First-principles data

* Ti2Al (P-62m, #189): HSEsol computed band gap E_g 0.0 eV
* ordered Mg0.75Zn0.25Te (P-43m, #215): HSE computed band gap E_g 2.8 eV
* Cs2Pb2STe2 (C2/m): HSE computed band gap E_g 1.3 eV
* BaTlS6I (P-6m2, #187): HSE computed band gap E_g 0.0 eV
* Cs2LiScCl6 (P-3m1, #164): HSE computed band gap E_g 5.5 eV
* Mg4TaNbN6 (Cm, #8), +0.8% isotropic strain within the (100) plane: r²SCANh computed band gap E_g 3.9 eV
* InGa2BAs4 (R3m, #160), -2.4% isotropic strain within the (0001) plane: DFT-LDA computed band gap E_g 0.0 eV
* stannite Ag2CoSnS4: HSE (remark: not the ground state) computed band gap E_g 1.4 eV
* Ca3AlN (Pm-3m, #221): HSE computed band gap E_g 0.0 eV
* AuRhIn2 (P4/mmm, #123), cell parameters taken from IrRhIn2: HSE computed band gap E_g 0.0 eV
* ordered GeS1.5Se0.5 (Pm, #6): DSH computed band gap E_g 1.1 eV
* Ag2B2Te3Se (C2, #5): M08-SO computed band gap E_g 3.6 eV